| Crystal | Symmetry | System | Functional | Result |
|---|---|---|---|---|
| NbAl3 | I4/mmm | D022 structure, under a constant hydrostatic tension of 2 GPa, in tension along [001], other stresses relaxed, stress and strain counted from the hydrostatic state | r2SCAN meta-GGA | H(ε = 1%) − H(ε = 0) in tension 1.3 meV atom⁻¹; H(ε = 2.5%) − H(ε = 0) in tension 8.0 meV atom⁻¹; H(ε = 5%) − H(ε = 0) in tension 30.9 meV atom⁻¹; H(ε = 7.5%) − H(ε = 0) in tension 66.7 meV atom⁻¹; H(ε = 10%) − H(ε = 0) in tension 113.4 meV atom⁻¹; H(ε = 12.5%) − H(ε = 0) in tension 169.1 meV atom⁻¹ |
| BAs | F-43m | stretched along [111] with all other stress components relaxed to a constant 8 GPa hydrostatic pressure, stress and strain in excess of their hydrostatic values | r2SCAN meta-GGA | H(ε = 15%) − H(ε = 0) in tension 268.8 meV atom⁻¹; H(ε = 17.5%) − H(ε = 0) in tension 342.7 meV atom⁻¹; H(ε = 18.8%) − H(ε = 0) in tension 379.3 meV atom⁻¹; H(ε = 20%) − H(ε = 0) in tension 414.7 meV atom⁻¹ |